diamond-cubic Ge (space group #227), substitutional manganese (MnGe)
functional: DD-RSH-CAM
remark: an unsure finite-size correction; spin-orbit coupling matters here, and is left out; less sure for a partly filled d or f shell; a charge may not be stable; this method missed its lab check
E(-/2-) - E_VBM: 0.68 eV
E_CBM - E(-/2-): 0.03 eV
expt.: Ge (Fd-3m): defect level above the valence band 0.16 eV (for Mn, double acceptor, first ionization), defect level below the conduction band 0.37 eV (for Mn, second level of double acceptor)

Sn substituting for S in free-standing monolayer 1T-SnS₂
functional: rev-vdW-DF2
remark: the same atoms are lower as another defect; such values missed their lab check
E(2+/+) - E_VBM: 0.12 eV
E_CBM - E(2+/+): 1.36 eV
ε(+2/+1) − E_vac: -6.82 eV
E(+/0) - E_VBM: 0.67 eV
E_CBM - E(+/0): 0.81 eV
ε(+1/0) − E_vac: -6.27 eV

alpha-quartz SiO2 (space group P3221), Zr on Si's site
functional: G0W0@r2SCAN + r2SCAN relaxation energies
remark: less sure for a partly filled d or f shell; the carriers may be the host's own; the host's gap may be too narrow; not converged with the cell's size; not checked against measurements
E(0/2-) - E_VBM: 8.50 eV

3R-MoS₂ (space group #160), lanthanum-on-molybdenum substitution (LaMo)
functional: DFT-HSE06
remark: the carriers may be the host's own; may be too deep; less sure for a partly filled d or f shell; a lower state may be missing; not checked against measurements
E(0/-) - E_VBM: 0.12 eV
E_CBM - E(0/-): 1.22 eV
E(-/2-) - E_VBM: 0.60 eV
E_CBM - E(-/2-): 0.74 eV

Zn on Ga's site in free-standing monolayer GaS
functional: rev-vdW-DF2
remark: such values missed their lab check
E(+/0) - E_VBM: 0.24 eV
E_CBM - E(+/0): 2.19 eV
ε(+1/0) − E_vac: -6.21 eV
E(0/-) - E_VBM: 0.86 eV
E_CBM - E(0/-): 1.57 eV
ε(0/-1) − E_vac: -5.58 eV

wurtzite BeO (space group #186), yttrium-on-beryllium substitution (YBe)
functional: DD-RSH-CAM
remark: the host's gap may be too wide; this method missed its lab check
E(0/-) - E_VBM: 9.69 eV
E_CBM - E(0/-): 1.98 eV
E(-/2-) - E_VBM: 10.02 eV
E_CBM - E(-/2-): 1.66 eV
E(2-/3-) - E_VBM: 10.28 eV
E_CBM - E(2-/3-): 1.39 eV

corundum (Al₂O₃), beryllium-on-aluminum substitution (BeAl), most favourable atomic arrangement for each defect charge
functional: DFT-r2SCAN
remark: not checked against measurements
E(0/-) - E_VBM: 0.55 eV
pressure coefficient of the (0/-1) transition level relative to the valence band maximum: -3 meV/GPa
pressure derivative of the (0/-1) level depth below the conduction-band minimum: 53 meV/GPa

4H-SiC (space group #186), hydrogen–hydrogen defect pair (Hᵢ–Hᵢ), M_tot = 1 μ_B at q = -1, M_tot = 0 μ_B at q = -2
functional: DFT-r2SCAN
remark: one charge is never the lowest (negative U); the pair isn't bound at some charges; this method missed its lab check
E(-/2-) - E_VBM: 1.18 eV
E_CBM - E(-/2-): 1.43 eV